C15 MgZn2 (space group Fd-3m), neutral vacancy on the zinc sublattice, 24-site supercell, μ_Mg at the Mg-rich limit by PET-OMAD-S (machine-learned potential) → formation energy E_f 0.31 eV
AuBe5-type ZrNi5 (space group F-43m), neutral vacancy on the nickel sublattice (16-fold site), 24-site supercell, μ_Zr at the Zr-rich limit by PET-OMat-S (machine-learned potential) → formation energy E_f 1.16 eV